When Al on Hf's site next to W on Hf's site in monoclinic HfO2 (P21/c) (charge -2, spin 3/2, about C1 symmetry, nucleus: O with 3 Hf at 2.14 to 2.27 Å and 1 W at 2.20 Å, 2.2 Å from the atom with the most spin) is calculated with PBEsol on HSE06 geometries, the ¹⁷O hyperfine coupling (A_xx + A_yy + A_zz)/3 is -2.00 MHz, the A_dip(¹⁷O) (A∥ = A_iso + 2A_dip) is 1.68 MHz, the ¹⁷O nuclear quadrupole coupling e²Qq/h is -1.22 MHz and the net spin within the atom's Voronoi cell is 0.093 electrons.